DFT results

* columbite-type MgNb2O6, H in an interstitial position (H_i), in the growth that favours it most: r2SCAN with HSE06 band edges defect formation energy E^f for a mid-gap Fermi level -0.03 eV
* NdB$_{3}$O$_{6}$ (space group #15), Co replacing Nd, defect formation energy minimized over growth conditions: r2SCAN with HSE06 band edges defect formation energy E^f for a mid-gap Fermi level 1.14 eV
* SrGaTaO5 (space group C2/c), Ga vacancy, in the growth that favours it most: r2SCAN with HSE06 band edges (remark: further charges may be stable) defect formation energy E^f for a mid-gap Fermi level 2.49 eV
* As4BeMgSn2 (space group I-4), vacant Sn site (Va_Sn), site 2d at 0 0.5 0.75, in the growth that favours it most: r2SCAN+rVV10 with HSE06 band edges (remark: further charges may be stable) defect formation energy E^f for a mid-gap Fermi level 1.73 eV
* PaRbS3 (space group Pm-3m), vacant Pa site (Va_Pa), in the growth that favours it most: r2SCAN+rVV10 with HSE06 band edges defect formation energy E^f for a mid-gap Fermi level 2.63 eV
* Ca7Ge3H3Li (space group Pnma), antisite Li on the Ca sublattice (Li_Ca), site 8d at 0.18 0.12 0.55, in the growth that favours it most: r2SCAN with HSE06 band edges (remark: further charges may be stable) defect formation energy E^f for a mid-gap Fermi level 0.20 eV
* chalcopyrite CdSb2Si, antisite Cd on the Sb sublattice (Cd_Sb), in the growth that favours it most: r2SCAN+rVV10 with HSE06 band edges defect formation energy E^f for a mid-gap Fermi level 1.54 eV
* Au3NbTe4 (space group P-43m), Dy on Au's site, in the growth that favours it most: r2SCAN+rVV10 with HSE06 band edges defect formation energy E^f for a mid-gap Fermi level 2.74 eV
* kyanite-type Al2GeO5, O interstitial (O_i), in the growth that favours it most: r2SCAN with HSE06 band edges defect formation energy E^f for a mid-gap Fermi level 4.00 eV
* Ag2BeGeSe4 (space group I-4), Sb incorporated on the Ge sublattice (Sb_Ge), in the growth that favours it most: r2SCAN with HSE06 band edges defect formation energy E^f for a mid-gap Fermi level 0.92 eV
* O2RbSm (space group R-3m), vacant Sm site (Va_Sm), in the growth that favours it most: r2SCAN with HSE06 band edges defect formation energy E^f for a mid-gap Fermi level 1.34 eV
* ISe4Tc3 (space group P21/c), vacant I site (Va_I), in the growth that favours it most: r2SCAN+rVV10 with HSE06 band edges defect formation energy E^f for a mid-gap Fermi level 1.26 eV
* AgCaS3Sc (space group P21/m), antisite Sc on the Ca sublattice (Sc_Ca), in the growth that favours it most: r2SCAN with HSE06 band edges defect formation energy E^f for a mid-gap Fermi level 1.07 eV
* rutile (O2Ti), Pd incorporated on the Ti sublattice (Pd_Ti), in the growth that favours it most: r2SCAN with HSE06 band edges (remark: further charges may be stable) defect formation energy E^f for a mid-gap Fermi level 1.02 eV
* corundum-type Mg4Ta2O9 (space group P-3c1), interstitial O, in the growth that favours it most: r2SCAN with HSE06 band edges (remark: further charges may be stable) defect formation energy E^f for a mid-gap Fermi level 2.89 eV
* wurtzite GaP, Si incorporated on the P sublattice (Si_P), in the growth that favours it most: r2SCAN with HSE06 band edges defect formation energy E^f for a mid-gap Fermi level 0.34 eV
* BiGaTe (space group Cm), F on Te's site, site 2a at 0.25 0 0.68, in the growth that favours it most: r2SCAN+rVV10 with HSE06 band edges defect formation energy E^f for a mid-gap Fermi level 1.52 eV
* Se3TeZn4 (space group P-43m), antisite Se on the Zn sublattice (Se_Zn), in the growth that favours it most: r2SCAN+rVV10 with HSE06 band edges (remark: further charges may be stable) defect formation energy E^f for a mid-gap Fermi level 2.57 eV
* CdBeTe2 (space group I-42d), Cd on Te's site, in the growth that favours it most: r2SCAN+rVV10 with HSE06 band edges defect formation energy E^f for a mid-gap Fermi level 2.67 eV
* BaBi2O4 (space group C2/m), O interstitial (O_i), in the growth that favours it most: r2SCAN+rVV10 with HSE06 band edges (remark: further charges may be stable) defect formation energy E^f for a mid-gap Fermi level 1.25 eV
* stannite CdCu2Se4Sn (space group I-42m), Mg incorporated on the Cu sublattice (Mg_Cu), in the growth that favours it most: r2SCAN with HSE06 band edges (remark: further charges may be stable) defect formation energy E^f for a mid-gap Fermi level 0.15 eV
* bismuthinite (Bi2S3), S interstitial (S_i), in the growth that favours it most: r2SCAN+rVV10 with HSE06 band edges defect formation energy E^f for a mid-gap Fermi level 0.99 eV
* Na3Se4Si (space group P21/c), As incorporated on the Se sublattice (As_Se), site 4e at 0.48 0.15 0.22, in the growth that favours it most: r2SCAN+rVV10 with HSE06 band edges defect formation energy E^f for a mid-gap Fermi level 1.40 eV
* O24P6Ti3W (space group R3), C incorporated on the O sublattice (C_O), site 9b at 0.18 0.72 0.83, in the growth that favours it most: r2SCAN with HSE06 band edges (remark: further charges may be stable) defect formation energy E^f for a mid-gap Fermi level 4.62 eV
* HgMgS4Zn2 (space group I-42m), vacant Mg site (Va_Mg), in the growth that favours it most: r2SCAN with HSE06 band edges defect formation energy E^f for a mid-gap Fermi level 1.61 eV
* BiSb3Se6 (space group P21/m), H in an interstitial position (H_i), in the growth that favours it most: r2SCAN+rVV10 with HSE06 band edges defect formation energy E^f for a mid-gap Fermi level 1.27 eV
* Ba2P2Se6 (space group P21/c), O on Se's site, site 4e at 0.15 0.2 0.96, in the growth that favours it most: r2SCAN+rVV10 with HSE06 band edges (remark: further charges may be stable) defect formation energy E^f for a mid-gap Fermi level 0.58 eV
* beta-Cl4Th, H in an interstitial position (H_i), in the growth that favours it most: r2SCAN+rVV10 with HSE06 band edges defect formation energy E^f for a mid-gap Fermi level 1.71 eV
* AgScSe3Sr (space group Pnma), vacant Sc site (Va_Sc), in the growth that favours it most: r2SCAN with HSE06 band edges defect formation energy E^f for a mid-gap Fermi level 0.29 eV
* BrNTh (space group P4/nmm), vacant Th site (Va_Th), in the growth that favours it most: r2SCAN+rVV10 with HSE06 band edges defect formation energy E^f for a mid-gap Fermi level 5.75 eV
* Pt2Se3Tl (space group P-3m1), vacant Pt site (Va_Pt), site 3e at 0.5 0 0, in the growth that favours it most: r2SCAN with HSE06 band edges (remark: further charges may be stable) defect formation energy E^f for a mid-gap Fermi level 0.60 eV
* LiCuO (space group I4/mmm), O vacancy, in the growth that favours it most: r2SCAN with HSE06 band edges defect formation energy E^f for a mid-gap Fermi level 2.56 eV